LiNi₈Ga₃O₁₆ (#6) was studied in r2SCAN, where its E_form equals -1.43 eV atom⁻¹. Within r2SCAN+rVV10, β-disilver telluride (#14) is found to have a calculated density of 8.42 g cm⁻³, a ΔE vs. competing phases of -45 meV/atom, an atomisation energy per atom of 3.01 eV atom⁻¹ and a total density of states (TDOS) at E_F of 0.02 per eV per atom. As measured, Ag2Te (P21/c) has a density of 8.4 g/cm³ (hessite) and a cohesive energy of 2.82 eV per atom (heats of formation). BaSc2Te4 (Cmcm) was studied in r2SCAN, where its bulk modulus K equals 45 GPa. The (210) surface of Rh₂ZnAl (#225) was studied in r2SCAN, where its WF equals 4.33 eV. Within r2SCAN+rVV10, MgHg3Te4 (P-43m) is found to have a bulk modulus K of 42 GPa. lithium bismuthate (LiBiO₃) (#12) was studied in HSE06, where its E_form equals -1.15 eV atom⁻¹. Within r2SCAN+rVV10, KBaGaC6 (P-3m1) is found to have an E_form of -0.19 eV atom⁻¹. The (0001) surface of NaTi₂W₇Si₁₈N₃₆ (#187) was studied in r2SCAN, where its surface energy γ equals 0.10 J/m2. Within r2SCAN+U, Lu₂Co(SeO₄)₂(TeO₃)₂ (#2) is found to have a calculated density of 5.60 g cm⁻³ and a ΔE vs. competing phases of 31 meV/atom. Ca₄GeSiO₈ (#11) was studied in r2SCAN+rVV10, where its volume per atom equals 13.9 Å³/atom. CaFeMoSb2(PO4)6 (R3) was studied in r2SCAN+U, where its magnetic moment per atom equals 0.06 Bohr magnetons per atom. Within r2SCAN, Cs₃K₂Sr₂Ta₂O₈F₃ (#12) is found to have an E_form of -2.92 eV atom⁻¹. Gd₃Mg₂AlSi₂O₁₂ (#142) was studied in HSE06, where its theoretical bandgap energy equals 5.26 eV. Within r2SCAN, Mg₉In₂O₁₂ (#12) is found to have a bulk modulus K of 160 GPa. Within r2SCAN, a neutral Cd vacancy in BaCd4Al12Te3Se6S12 (Fmm2) (Cd-rich) is found to have an energy of formation of 0.44 eV. Within r2SCAN+U, γ-trilithium vanadate is found to have a magnetic moment per atom of 0.00 Bohr magnetons per atom. The (211) surface of Ta2RuOs (Fm-3m) was studied in r2SCAN+rVV10, where its surface energy γ equals 2.72 J/m2. Within r2SCAN+U+rVV10, CuVO₄ (#74) is found to have an E_form of -1.50 eV atom⁻¹. Within r2SCAN, CuSb (#164) is found to have a calculated density of 6.99 g cm⁻³, a ΔE vs. competing phases of 241 meV/atom, an atomisation energy per atom of 2.98 eV atom⁻¹ and a total density of states (TDOS) at E_F of 0.46 per eV per atom. Mn₂ThU₇N₁₆ (#123) was studied in HSE06, where its theoretical bandgap energy equals 0.00 eV. Within r2SCAN+rVV10, the (0001) surface of Mg₁₀ZnO₁₀(OH)F (#166) (against: CdTe) is found to have an ionisation energy I at the semilocal level of 7.60 eV and an electron affinity χ from a semilocal functional of 3.76 eV. Within r2SCAN, W₂₂N₂₃ (#65) is found to have a shear modulus μ of 221 GPa and an elastic modulus of 550 GPa. BiGe₁₆Te₁₅ (#166) was studied in r2SCAN+rVV10, where its magnetic moment per atom equals 0.00 Bohr magnetons per atom. The (0001) surface of TiAuAl (#194) was studied in r2SCAN, where its surface energy γ equals 1.47 J/m2. KNa4Pt7Cu3 (C2/m) was studied in r2SCAN, where its shear modulus μ equals 49 GPa and its elastic modulus equals 127 GPa. Hg₃V₂O₈ (#212) was studied in r2SCAN+U, where its calculated density equals 7.56 g cm⁻³ and its ΔE vs. competing phases equals 54 meV/atom. The (120) surface of Ti₃BO (#31) was studied in r2SCAN, where its WF equals 3.40 eV. Cu2ZnSiSe4 (I-4) was studied in r2SCAN, where its calculated density equals 5.27 g cm⁻³, its ΔE vs. competing phases equals 0 meV/atom and its atomisation energy per atom equals 3.50 eV atom⁻¹. Experiment gives Cu2ZnSiSe4 (orthorhombic, Pmn21) a density of 5.22 g/cm³. SiTeSe (#12) was studied in HSE06, where its theoretical bandgap energy equals 1.50 eV. Within r2SCAN, RbHf4N5 (P63/mmc) is found to have a calculated density of 10.89 g cm⁻³, an atomisation energy per atom of 6.69 eV atom⁻¹ and a total density of states (TDOS) at E_F of 0.165 per eV per atom. WMnCo₂ (#225) was studied in r2SCAN, where its magnetic moment per atom equals 1.67 Bohr magnetons per atom. Within r2SCAN+rVV10, germanium(IV) oxide (GeO₂) (#61) is found to have a calculated density of 6.04 g cm⁻³ and an atomisation energy per atom of 5.09 eV atom⁻¹. In experiments on GeO2 (amorphous), the density is 3.62 g/cm³. In experiments on GeO2 (phase not stated), the cohesive energy is 5.01 eV per atom (heats of formation).